According to r2SCAN+rVV10, a freestanding ZrO2 membrane with (100) faces and 6 cation layers, derived from the polar oIII polymorph (Pca2_1) (polar axis c, 1×2 cell, bare, doped with 2 Al for Zr and 1 O vacancy per 51 Å² cell, dopants in the middle layers) (remark: not checked against measurements; includes the doped film's leaving its phase) has an average effective coordination number of Al of 4.0, a mean Al bond distance of 1.784 Å, a mean QTAIM charge of Al of 2.49 e, an Al–Al NN distance of 3.31 Å, a min. V_O–Al spacing of 2.12 Å and an average change in host bond vectors far from the dopant sites of 0.37 Å.
According to r2SCAN-D4//ωB97X-D3(BJ), gaseous Ru(CO)4(NMe3) (name: tetracarbonyl(trimethylamine)ruthenium) (remark: not checked against measurements) has an ionisation energy (vertical) of 7.71 eV, an IP_ad of 6.84 eV, an adiabatic electron affinity EA_ad (anion fragments into a weakly bound complex) of 1.22 eV and a negative-ion vertical detachment energy (ion made up of loosely held fragments) of 2.60 eV.
At the HSE06 ΔSCF on r2SCAN geometries level, interstitial C in 4H-SiC (P63mc) (4H polytype, charge -2, on the C site with 4 Si at 1.89 Å, atom: C with 1 C at 1.47 Å and 4 Si at 1.70 to 2.24 Å, part of the defect) (remark: such values missed their lab check) shows a C 1s XPS chemical shift vs. the mean of all carbon sites in the defect-free crystal of -2.71 eV.
At the RPBE//rev-vdW-DF2 level, the reaction Co(Cp)* → Co(cyclo[CCHCHCHCH])* + H* on Co/Si-terminated CoSi(100) precovered with 13.7 Si per nm² (surface cell area 1.17 nm²) (remark: the surface itself rearranges) shows a transition-state energy relative to the separately adsorbed products of 2.06 eV and a transition-state energy relative to that on the clean surface, both referenced to the gas phase of 0.90 eV.
At the HSE06 on r2SCAN geometries level, an O atom (bonded to 1 Ga and 3 Zn; to 1 Ga and 2 Zn without the defect; 2.68 Å from the defect) at an O vacancy (charge +2; the missing O was bonded to 3 Ga; nearest metals Ga at 1.7 Å, Ga at 1.9 Å, Zn at 3.1 Å, Zn at 3.3 Å and Ga at 3.4 Å) in amorphous In-Ga-Zn-O (In:Ga:Zn = 1:3:2) (remark: such values missed their lab check; a learned potential made the glass; includes a lasting rearrangement of the glass) shows a C_Q (e²qQ/h) of ¹⁷O of 3.74 MHz.
According to r2SCAN on HSE06 geometries, carbon substituting for silicon complexed with aluminum substituting for silicon in beta-silicon nitride (charge state 0, total spin 1/2, approximate point group C1) has a total net spin on aluminum atoms of 0.00 electrons, a total net spin on carbon atoms of 0.00 electrons, a total net spin on nitrogen atoms of 0.99 electrons and a total net spin on silicon atoms of 0.01 electrons.
At the PBE0-D3(BJ)//ωB97X-D3(BJ) level, the gas-phase ion-pair formation e⁻ + FeI(CO)4 → Fe(CO)4⁺ + I⁻ + e⁻ (remark: not checked against measurements; a ground state's spin is unsure) shows a thermodynamic threshold energy at 0 K of 6.53 eV.
According to HSE, LaNi2B2C (I4/mmm) (r2SCAN structure) has a ballistic-limit conductance per cross-sectional area, current crossing the (001) plane of 0.421 ×10¹⁵ S/m², a ballistic-limit conductance per cross-sectional area, current crossing the (100) plane of 0.689 ×10¹⁵ S/m², a ballistic-limit conductance per cross-sectional area, current crossing the (110) plane of 0.685 ×10¹⁵ S/m², a ballistic-limit conductance per cross-sectional area, current crossing the (101) plane of 0.664 ×10¹⁵ S/m² and a ballistic-limit conductance per cross-sectional area, current crossing the (111) plane of 0.673 ×10¹⁵ S/m².
At the r2SCAN+rVV10 on r2SCAN geometries level, decohesion between adjacent (311) planes in copper (Fm-3m) (cleaved between atomic layers spaced 1.08 Å apart) (remark: not checked against measurements) shows a work of cleavage into two relaxed (1×1) surfaces of 4.30 J/m^2, an unrelaxed cleavage energy (total for both faces) of 4.42 J/m^2 and a σ_max of the rigid traction–separation curve (estimated at the r²SCAN peak position) of 24.5 GPa.
At the transition-state theory on rev-vdW-DF2//r2SCAN+rVV10 level, the reaction O-H* + Hf(MeCp)2Me(OMe) → O-Hf(MeCp)2Me* + MeOH (Hf(MeCp)2Me(OMe) = methoxo(methyl)bis(methylcyclopentadienyl)hafnium) at a full inhibitor layer of aniline (bound by aniline + OH* → C6H6N* + H2O; 4.2 per nm²), less one molecule per cell, on amorphous HfO2 with 6.7 OH per nm² (1.19 nm² cell, gas at 10 Pa) (remark: not checked against measurements; a surface atom is drawn up, over an unknown barrier; an unconfirmed saddle; one patch of a glass that a learned potential made; with estimated vibrations) shows an Arrhenius activation energy referenced to the adsorbed state at 250 °C of 2.08 eV, a lg(k/s⁻¹) for the reaction starting from the adsorbed state, 250 °C of -9.2, a log k_b (base 10, backward reaction, s⁻¹) at 250 °C of 6.8 and a log10 of the reaction probability at 250 °C of -22.0.
At the r2SCAN-D4//ωB97X-D3(BJ) level, the gas-phase reaction SiCl(CH3)3 + B(OH)(OSiH3)2 → Si(CH3)3(OB(OSiH3)2) + HCl (second reactant: a molecular model of boron's hydroxyl; surface modeled: silica) (remark: not checked against measurements) shows a ΔH‡(298 K) relative to separated reactants on the singlet surface of 119.1 kJ mol⁻¹.
According to HSE06 (relaxed in HSE06), F_O in amorphous In-Ga-Zn-O (In:Ga:Zn = 3:1:2) (for E_F at the conduction band minimum and ½F2 and ½O2 reservoirs, at the oxygen site formerly bound to indium at 2.03, 2.05 and 2.08 Å) (remark: a learned potential made the glass; not checked against measurements; one site in one model) has a formation energy at charge +1 of -0.80 eV and a formation energy at charge -1 of 0.86 eV.
According to ωB97X-D3(BJ), gaseous BH2(AsH3)⁻ (singlet, rearranged, anion of: (arsine)dihydridoboron) has a B partial atomic charge (Hirshfeld) of -0.23 e.
At the rev-vdW-DF2 level, atomic oxygen adsorbed on the aluminum-terminated (110) surface of Al3Ta (1.4 O/nm², most stable site) shows a maximum displacement of the host atoms of 0.16 Å and a host strain energy E_strain of 0.19 eV.
According to optB88-vdW//r2SCAN+rVV10, MoCl5 adsorbed on a full inhibitor layer of acetic acid (bound by AcOH → C2H3O2* + H*; 3.2 per nm²), less one molecule per cell, on bare C54-phase TiSi2(001) (1.57 nm² supercell) (remark: not checked against measurements; the slab has a lower form) has a molecular adsorption energy (negative if bound) of -3.85 eV.
At the optB88-vdW//rev-vdW-DF2 level, the decomposition of surface-bound CH2CHCHCH2 to surface-bound CH2CHCHCH and hydrogen adatom on Ru(10-15) (remark: not checked against measurements) shows a reaction energy E_rxn, non-interacting separate adsorbates of 0.47 eV.